Simulation summary

Q: What does HSE06 hybrid DFT give for Cd substituting for Zn (Cd_{Zn}) in ordered Hg0.6Zn0.4Te in F222, orthorhombic (1 out of 6)?
A: The theoretical widest band gap in the vicinity of the Fermi level is 0.623 eV and the theoretical E_LUMO − E_HOMO is 0.623 eV.

Task: estimate the DFT (PBEsol) result for Fe substituting for Ta (Fe_{Ta}) (12-fold site) in tantalum boride Ta3B2 in P4/mbm, tetragonal (1 out of 18).
Answer: electronic DOS in a window of about ±0.4 eV centered on the Fermi energy 0.310 states/eV per atom, spin polarization around the Fermi energy 9.09 %, net spin magnetization integrated over the cell 1.864 μ_B and maximum site-projected spin moment 1.770 μ_B

Q: What does HSE06 hybrid DFT give for a neutral Ar interstitial defect (Ar_{i}) in ordered LaTa0.5Nb0.5O4 in C2, monoclinic (24-atom simulation cell, with respect to the elemental phases)?
A: The E_f is 4.77 eV.

Task: estimate the HSEsol result for a neutral Cs vacancy in CsFe2S3 in C2/m (24-atom cell) (remark: doubtful).
Answer: maximum site-projected spin moment 3.080 μ_B

Task: estimate the HSE06 hybrid DFT result for Mo substituting for Sc (Mo_{Sc}) (site 1 of 3) in scandium indium bismuth oxide Sc4InBiO in P2_1/m, monoclinic (1 out of 16).
Answer: electronic DOS in a window of about ±0.4 eV centered on the Fermi energy 0.433 states/eV per atom, spin polarization around the Fermi energy 21.92 %, net spin magnetization integrated over the cell 2.408 μ_B and maximum site-projected spin moment 2.581 μ_B

Task: estimate the r2SCAN meta-GGA result for a (100)-oriented surface of silver tin selenide AgSn4Se5 in I4/m, tetragonal (9.2 Å thin film).
Answer: theoretical bandgap energy 0.00 eV

Q: What does vdW-DF2 give for a (10-10)-oriented surface of Ru3PtGa4 intermetallic in R-3m, rhombohedral (6.1 Å thin film) (remark: doubtful: it includes the strain energy of another functional's geometry)?
A: The γ_surf is 1.14 J m-2.

Task: estimate the B3LYP result for As substituting for P (site 2 of 2) in LiTiP2O7 in P21 (1 in 8).
Answer: theoretical E_LUMO − E_HOMO 2.181 eV, net spin magnetization integrated over the cell 2 μ_B and maximum site-projected spin moment 0.765 μ_B